{"compound": "BaLaGe", "space_group": "P4/nmm", "method": "DFT-r2SCAN", "La quadrupolar coupling magnitude [MHz]": 56.2, "highest pure quadrupole resonance frequency of lanthanum [MHz]": 12.0, "electric field gradient V_zz at Ge [×10²¹ V/m²]": 1.43, "germanium electric field gradient (EFG) asymmetry parameter": 0.12, "Ge quadrupolar coupling magnitude [MHz]": 6.80, "highest pure quadrupole resonance frequency of germanium [MHz]": 1.13}